We ran SevenNet-l3i5 (machine-learned potential) on Y2TaNbO8 [C2] and found that its E_f is -3.17 eV per atom.
When Ga2Al3NP4 [Cm] is calculated with GGA-PBE (remark: doubtful: it includes the strain energy of another functional's geometry), the E_f is -0.56 eV per atom.
We ran vdW-DF-cx on Pt4O4Se3S [P3m1] and found that its E_f is -0.40 eV per atom.
When BaCuCoAs2 [I-4m2] is calculated with PW91 (remark: doubtful: it includes the strain energy of another functional's geometry), the E_f is -0.51 eV per atom.
We ran GGA-PBEsol on In2Al3As5 [Imm2] and found that its E_f is -0.33 eV per atom.
We ran MACE-MPA-0+D3(BJ) (machine-learned potential) on HfZrO4 [I41/a] and found that its E_f is -3.66 eV per atom.
We ran GGA-PBEsol on Eu3Zn6As5P [P31m] and found that its E_f is -0.70 eV per atom.
We ran GGA-PBEsol on WRuO4 [Cmmm] and found that its E_f is -1.62 eV per atom.
We ran GGA-PBEsol on ScAlO3 [Cm] and found that its E_f is -3.24 eV per atom.
When ScIn3O6 [Cm] is calculated with LDA, the E_f is -2.26 eV per atom.
We ran GGA-PBE on Ru2CoSn [Fm-3m] (remark: doubtful: it includes the strain energy of another functional's geometry) and found that its E_f is 0.18 eV per atom.
When CsRbSnF6 [P3m1] is calculated with GGA-PBEsol, the E_f is -2.77 eV per atom.